amorphous SiO2 with 4.1 OH per nm², reaction O-H* + Ru(dmpd)2 → O-Ru(dmpd)* + Hdmpd (Ru(dmpd)2 = bis(2,4-dimethylpentadienyl)ruthenium) at a full inhibitor layer of bis(dimethylamino)dimethylsilane (bound by SiMe2(NMe2)2 + H* → SiC4H12N* + C2H7N; 2.1 per nm²), 1.45 nm² cell, gas at 10 Pa / transition-state theory on rev-vdW-DF2//r2SCAN+rVV10 (remark: not checked against measurements; one patch of a glass that a learned potential made; the separated products may be too high; the slab has a lower form; with estimated vibrations) / Arrhenius activation energy of desorption of the gaseous product (250 °C): 0.71 eV / log10 of the rate constant of desorption of the gaseous product in s⁻¹ (250 °C): 12.8